Computed values

## Pb3Ge5 (R3m), on the lattice of Sn3Ge5
hybrid DFT (HSE06) results
calculated band gap: 0.00 eV

## Mn2InGa (P4/mmm)
DFT (LDA) results
density of states within about 0.2 eV of the Fermi level: 0.514 states/eV per atom
mean Fermi velocity: 4.518 10⁵ m/s
spin polarisation near the Fermi level: -29.34 %
largest spin moment on one atom: 2.364 μB
magnetocrystalline anisotropy (positive for an easy axis): 0.209 meV/atom
magnetocrystalline anisotropy per volume (positive for an easy axis): 2.406 MJ/m³

## VCo4Ga3 (P4/mmm)
PET-OMat-S (machine-learned potential) results
energy of formation: -0.25 eV per atom

## Sn8S3Se4Te (P4/mmm)
DFT (r2SCAN) results
energy of formation: -0.36 eV per atom

## CSe (Pnma)
HSE06+D3 results
calculated smallest direct gap: 4.220 eV

## Fe2Mo (P63/mmc)
MS2 results
density of states within about 0.4 eV of the Fermi level: 1.006 states/eV per atom
spin polarisation near the Fermi level: -0.24 %
largest spin moment on one atom: 1.472 μB

## WCr4Mo2 (R-3m)
MACE-MPA-0 (machine-learned potential) results
shear modulus (Hill average): 110.8 GPa
Young's modulus (Hill average): 294.4 GPa
elastic constant C11: 431.8 GPa
elastic constant C12: 206.4 GPa
elastic constant C13: 225.8 GPa
elastic constant C33: 397.2 GPa

## PbHg3SeTe3 (Pmm2)
DFT (PBEsol) results
volume: 35.7 Å³ per atom

## V6Cr2Mo3In (Immm), under 12 GPa pressure
DFT (PBEsol) results
density of states within about 0.4 eV of the Fermi level: 0.770 states/eV per atom

## AgPdSn (F-43m), lattice parameters set to AgAuSn values
DFT (PBEsol) results
elastic constant C44: 9.59 GPa
Poisson's ratio (Hill average): 0.440
longitudinal speed of sound in a polycrystal: 3.044 km/s
transverse speed of sound in a polycrystal: 0.996 km/s
elastic Debye temperature: 120.9 K

## TiPd2Ag4 (C2/m), under 5 GPa pressure
MS1 results
density of states within about 0.2 eV of the Fermi level: 0.439 states/eV per atom

## Ta2NbRe4 (C2/m)
MACE-MPA-0 (machine-learned potential) results
bulk modulus: 330 GPa

## AlSBr (C2/m)
evGW0@PBEsol results
calculated band gap: 5.76 eV

## TaNbNi3 (P4mm)
DFT (PBEsol) results
energy of formation: -0.26 eV per atom

## VSn4S10 (P-3m1)
hybrid DFT (HSE06) results
remark: doubtful: it includes the strain energy of another functional's geometry
energy of formation: -0.48 eV per atom

## Cu3HgZn (C2/c)
DFT (PBEsol) results
bulk modulus: 134 GPa

## PbSn2Se3 (Immm)
hybrid DFT (HSE06) results
energy of formation: -0.46 eV per atom

## AuPd3 (Cmmm), under 1.5 GPa pressure
DFT (r2SCAN) results
longest distance from Au to its first shell of neighbours: 2.797 Å
change in volume: -0.831 %

## LuScSb (I4/mmm)
PET-OMat-S (machine-learned potential) results
lowest optical phonon at the zone centre (negative if imaginary): 65.48 cm⁻¹

## La6In2GaGe (F222)
hybrid DFT (HSE06) results
density of states within about 0.2 eV of the Fermi level: 0.570 states/eV per atom

## FePt6Ni (P4/mmm)
SevenNet-l3i5 (machine-learned potential) results
volume: 14.6 Å³ per atom

## Sc2InSe (P63/mmc)
hybrid DFT (HSE06) results
energy of formation: -1.12 eV per atom

## Cr3Pt (Pm-3m)
DFT (LDA) results
density of states within about 0.2 eV of the Fermi level: 1.175 states/eV per atom
mean Fermi velocity: 4.034 10⁵ m/s

## Bi2Ge3O9 (P63/m), -2.4% biaxial strain in the (11-20) plane
rev-vdW-DF2 results
mean electron mass: 1.17 electron masses

## Ga2AlP2As (Pmm2)
TM results
remark: doubtful: it includes the strain energy of another functional's geometry
energy of formation: -0.39 eV per atom

## Mg6MnO8 (Fm-3m), -1% uniaxial strain along [001]
DFT (PBEsol) results
net moment: 0.20 μB per atom

## AcCd2BiO6 (R3), R3 order with 40% unlike pairs
DFT (r2SCAN) results
energy of formation: -1.76 eV per atom

## MoRu4Co3 (Cmm2)
OFR2 results
remark: doubtful: it includes the strain energy of another functional's geometry
energy of formation: 0.09 eV per atom

## K2ZrTaO6 (Fm-3m), +0.75% biaxial strain in the (001) plane
hybrid DFT (HSE06) results
density of states within about 0.2 eV of the Fermi level: 0.449 states/eV per atom
energy relative to the unstrained cell: 1.952 meV/atom
mean in-plane stress, positive in tension: 2.974 GPa

## ScSb3Se4TeS (Pm), under 1.5 GPa pressure
r²SCAN0 results
calculated band gap: 1.22 eV

## Hf3Rh2PdAl3 (P-62m), -3% (0001) biaxial strain, out-of-plane dimension fixed
mBEEF results
density of states within about 0.2 eV of the Fermi level: 0.417 states/eV per atom

## MnFePd2Ni4 (P4/mmm), +0.5% biaxial strain in the (001) plane
DFT (PBEsol) results
volume: 12.0 Å³ per atom